Calculated properties

Mo3Cr3Pb2 (space group R32) / PET-OMat-S (machine-learned potential) / frequency of the lowest Γ-point optical mode (negative values denote imaginary frequencies): 65.78 cm-1